r2SCAN+rVV10 predicts that CuPd(110) on TiO2(101) (rutile structure) has a vertical distance across the interface of 1.95 angstrom.